vanadium tungsten silicide (VWSi4) (space group C2/m)
functional: DFT-LDA
near-Fermi-level density of states (DOS, window half-width ≈ 0.2 eV): 0.320 states/eV per atom

Si (space group Pm-3m), at 2.5 GPa
functional: DFT (PBEsol)
near-Fermi-level density of states (DOS, window half-width ≈ 0.2 eV): 0.415 states/eV per atom
average v_F: 13.25 10⁵ m/s

GePbCSn (space group P-4m2)
functional: DFT (PBE)
near-Fermi-level density of states (DOS, window half-width ≈ 0.2 eV): 0.220 states/eV per atom

MnFe2Pd3 (space group P2/m)
functional: DFT (PBE)
near-Fermi-level density of states (DOS, window half-width ≈ 0.2 eV): 0.612 states/eV per atom
spin polarization near the Fermi level: -51.35 %
largest single-site spin moment (m_max): 3.659 μB

NiCd4 intermetallic (space group I4/mmm)
functional: WC
near-Fermi-level density of states (DOS, window half-width ≈ 0.2 eV): 0.467 states/eV per atom

tantalum disulfide (TaS2), two-dimensional crystal
functional: DFT (PBE)
near-Fermi-level density of states (DOS, window half-width ≈ 0.2 eV): 0.507 states/eV per atom

Ta2Ru3Ni3 intermetallic (space group Pmmm)
functional: PBE+rVV10L
near-Fermi-level density of states (DOS, window half-width ≈ 0.2 eV): 0.906 states/eV per atom

IrPtCoAl3 (space group P4mm)
functional: DFT (PBEsol)
remark: doubtful: the average over energy may be far from the value at the Fermi level itself, and can even change the other way
near-Fermi-level density of states (DOS, window half-width ≈ 0.2 eV): 0.367 states/eV per atom

PdCo2 (space group P-3m1)
functional: PW91
near-Fermi-level density of states (DOS, window half-width ≈ 0.2 eV): 0.890 states/eV per atom
average v_F: 3.670 10⁵ m/s
spin polarization near the Fermi level: -61.81 %
largest single-site spin moment (m_max): 1.842 μB

diplatinum silicide (Pt2Si) (space group P63/mmc)
functional: DFT (r2SCAN)
near-Fermi-level density of states (DOS, window half-width ≈ 0.2 eV): 0.386 states/eV per atom

Fe3CoPdNi intermetallic (space group Amm2), +1.5% axial strain along [001] at fixed cross-section
functional: DFT (PBEsol)
near-Fermi-level density of states (DOS, window half-width ≈ 0.2 eV): 0.857 states/eV per atom
spin polarization near the Fermi level: -58.86 %
largest single-site spin moment (m_max): 2.791 μB
E_strained − E_unstrained: 2.178 meV/atom
uniaxial stress (+ tensile, − compressive): 3.803 GPa

Mo2N (space group R-3m)
functional: DFT (PBEsol)
near-Fermi-level density of states (DOS, window half-width ≈ 0.2 eV): 0.564 states/eV per atom
average v_F: 4.133 10⁵ m/s